DFT results

| compound | case | method | remark | ΔE_seg (bulk Mo substitutional reference, negative = exothermic segregation) [eV] |
|---|---|---|---|---|
| Ni at the bcc Mo Σ5 (210)[001] symmetric tilt GB | substitutional at the most compressed Mo site, one solute per 0.89 nm² | DFT-r2SCAN | this method missed its lab check | -0.85 |